Computed values

AM05 gives NbMoCN in P4/mmm a density of states within about 0.4 eV of the Fermi energy of 0.575 states/eV per atom. DFT (LDA) gives Al2Pd5 in C2/c a density of states within about 0.4 eV of the Fermi energy of 0.407 states/eV per atom.